DFT results

Σ5 (210)[001] symmetric tilt grain boundary in CsCl-type NiAl, uniaxially strained along the GB normal at 0 K with no lateral relaxation, 88-site bicrystal, minimum width 5.7 Å, GB spacing 14 Å, kinetic-energy cutoff 450 eV, strain from the length of the clean bicrystal | DFT (r2SCAN) | distance between the Al-Ni neighbours that the load stretches most (at the highest stress): 3.47 Å | radius of the largest void at peak stress, measured to the nearest nucleus: 2.2 Å | largest shear offset between neighbouring atoms at the highest stress: 0.4 Å